DFT results

Within HSE06 on r2SCAN geometries, a Zn atom (bonded to 4 O at 1.92 to 2.14 Å) in low-density amorphous InGaZnO4 (5.24 g/cm³) (sample 2, generated by quenching, no defect introduced) (remark: such values missed their lab check; a learned potential made the glass; the sign means little, as η is near 1) is found to have a ⁶⁷Zn NQCC (C_Q) of -24.9 MHz.
A Zn atom (bonded to 4 O; 3.32 Å from the defect) at an O vacancy (charge 0; the missing O was bonded to 2 In and 3 Zn; nearest metals Zn at 1.7 Å, In at 2.0 Å, Zn at 2.2 Å, Zn at 2.6 Å and In at 2.6 Å) in amorphous In-Zn-O with In:Zn = 1:1 was studied in r²SCAN (remark: such values missed their lab check; a learned potential made the glass), where its ⁶⁷Zn NQCC (C_Q) equals 16.0 MHz and its η_Q equals 0.83.
Within HSE06 on r2SCAN geometries, a Zn atom (with a share of the trapped electrons; neighbours O at 2.01, 2.02 and 2.11 Å; nearest metal Zn at 2.54 Å; 2.5 Å from the defect) at an O vacancy holding one H (charge -1; as H on metal; the missing O was bonded to 1 In and 3 Zn; nearest metals Zn at 1.8 Å, Zn at 2.2 Å, In at 2.3 Å, Zn at 2.5 Å and Zn at 3.1 Å) in amorphous In-Zn-O with In:Zn = 1:5 (remark: such values missed their lab check; a learned potential made the glass; it may ionize in a larger cell; metals trap two of the electrons, and in HSE06 such forms are almost never as stable as charge +1) is found to have a ⁶⁷Zn NQCC (C_Q) of 15.3 MHz and a η_Q of 0.65.
A Zn atom (bonded to 4 O at 1.91 to 2.00 Å) (the lower in coupling of 2 such) in amorphous In-Ga-Zn-O (In:Ga:Zn = 3:1:2) (sample 1, generated by quenching, no defect introduced) was studied in HSE06 on r2SCAN geometries (remark: such values missed their lab check; a learned potential made the glass), where its ⁶⁷Zn NQCC (C_Q) equals 14.8 MHz.
Within r2SCAN with semicore states, a Zn atom (bonded to 4 O at 1.92 to 2.07 Å) in amorphous In-Zn-O with In:Zn = 1:3 (sample 2, generated by quenching, no defect introduced) (remark: such values missed their lab check; a learned potential made the glass) is found to have a ⁶⁷Zn NQCC (C_Q) of -19.4 MHz.
A Zn atom (bonded to 4 O and 1 H; to 5 O without the defect; 1.83 Å from the defect) at interstitial H (charge -1; as H on metal; nearest metals Zn at 1.7 Å, Zn at 1.8 Å, Zn at 2.4 Å, Zn at 2.6 Å and Zn at 2.6 Å) in amorphous In-Ga-Zn-O (In:Ga:Zn = 1:1:4) was studied in HSE06 on r2SCAN geometries (remark: such values missed their lab check; a learned potential made the glass; usually not the lowest form at this charge), where its ⁶⁷Zn NQCC (C_Q) equals 11.8 MHz.
Within r²SCAN, a Zn atom (bonded to 4 O at 1.89 to 2.10 Å) in amorphous In-Ga-Zn-O (In:Ga:Zn = 1:1:2) (sample 6, generated by quenching, no defect introduced) (remark: such values missed their lab check; a learned potential made the glass) is found to have a ⁶⁷Zn NQCC (C_Q) of 26.0 MHz and a η_Q of 0.60.
A Zn atom (bonded to 4 O; 3.90 Å from the defect) (the lower in coupling of 2 such) at an O vacancy (charge +2; the missing O was bonded to 1 In, 2 Ga and 1 Zn; nearest metals Ga at 2.4 Å, Zn at 2.5 Å, In at 2.5 Å, Ga at 2.8 Å and Ga at 3.6 Å) in amorphous In-Ga-Zn oxide (In:Ga:Zn = 1:2:1) was studied in r²SCAN (remark: such values missed their lab check; a learned potential made the glass), where its ⁶⁷Zn NQCC (C_Q) equals -14.9 MHz and its η_Q equals 0.31.
Within HSE06 on r2SCAN geometries, a Zn atom (bonded to 4 O; 3.80 Å from the defect) at an O vacancy (charge 0; the missing O was bonded to 2 Ga and 2 Zn; nearest metals Zn at 1.7 Å, Ga at 1.8 Å, Ga at 1.8 Å, Zn at 2.6 Å and Zn at 3.1 Å) in amorphous Ga-Zn-O with Ga:Zn = 1:1 (remark: such values missed their lab check; a learned potential made the glass) is found to have a ⁶⁷Zn NQCC (C_Q) of -18.5 MHz.
A Zn atom (bonded to 4 O and 1 H; to 4 O without the defect; 1.91 Å from the defect) at interstitial H (charge -1; as H on metal; nearest metals In at 1.7 Å, Zn at 1.9 Å, Ga at 2.3 Å, Ga at 2.9 Å and In at 3.3 Å) in amorphous In-Ga-Zn-O (In:Ga:Zn = 1:3:2) was studied in LAK on r2SCAN geometries (remark: such values missed their lab check; a learned potential made the glass; usually not the lowest form at this charge), where its ⁶⁷Zn NQCC (C_Q) equals -22.8 MHz.
A Zn atom (bonded to 4 O; 3.03 Å from the defect) at interstitial H (charge -1; as H on metal; nearest metals Zn at 1.6 Å, Ga at 2.4 Å, Zn at 2.8 Å, Zn at 2.9 Å and Zn at 3.0 Å) in amorphous In-Ga-Zn-O (In:Ga:Zn = 1:3:6) was studied in r²SCAN (remark: such values missed their lab check; a learned potential made the glass; usually not the lowest form at this charge), where its ⁶⁷Zn NQCC (C_Q) equals 45.6 MHz and its η_Q equals 0.24.
Within r²SCAN, a Zn atom (bonded to 4 O; 3.95 Å from the defect) at interstitial H (charge -1; as a hydroxyl; nearest metals Zn at 2.2 Å, Ga at 2.3 Å, Zn at 2.5 Å, Zn at 2.6 Å and Zn at 2.7 Å) in amorphous Ga-Zn oxide (Ga:Zn = 1:5) (remark: such values missed their lab check; a learned potential made the glass; metals trap two of the electrons, and in HSE06 such forms are almost never as stable as charge +1; includes a lasting rearrangement of the glass) is found to have a ⁶⁷Zn NQCC (C_Q) of -16.7 MHz and a η_Q of 0.54.
A Zn atom (bonded to 4 O; 3.03 Å from the defect) at interstitial H (charge +1; as a hydroxyl; nearest metals Zn at 2.3 Å, Zn at 2.4 Å, In at 2.4 Å, Zn at 2.4 Å and In at 2.8 Å) in amorphous In-Zn-O with In:Zn = 1:2 was studied in LAK on r2SCAN geometries (remark: such values missed their lab check; a learned potential made the glass; the sign means little, as η is near 1), where its ⁶⁷Zn NQCC (C_Q) equals 23.4 MHz.
A Zn atom (bonded to 4 O; 3.45 Å from the defect) at an O vacancy holding one H (charge -1; as H on metal; the missing O was bonded to 1 In and 3 Zn; nearest metals Zn at 1.6 Å, Zn at 1.8 Å, In at 2.0 Å, Zn at 2.2 Å and Zn at 3.1 Å) in amorphous In-Ga-Zn oxide (In:Ga:Zn = 5:1:6) was studied in HSE06 on r2SCAN geometries (remark: such values missed their lab check; a learned potential made the glass; it may ionize in a larger cell; metals trap two of the electrons, and in HSE06 such forms are almost never as stable as charge +1; the sign means little, as η is near 1), where its ⁶⁷Zn NQCC (C_Q) equals -12.2 MHz.